Computed values

SOGGA predicts that the (0 0 1) YNi$_4$As$_2$ surface (space group #136) (7.5 Å thick layer) has an electron work function of 4.28 eV.

HSEsol gives the (11$\bar{2}$0) KLi$_2$AcBi$_2$ surface (space group #164) (9.8 Å thick layer) an ionization energy of 3.72 eV.

DFT-LDA predicts that the (1 0 0) Sc$_3$Se$_2$S surface (space group #71) (7.5 Å thick layer) has an electron work function of 3.54 eV.

BEEF-vdW gives a (100)-oriented slab of ScNiSn (~10 Å thick) an electron work function of 4.43 eV.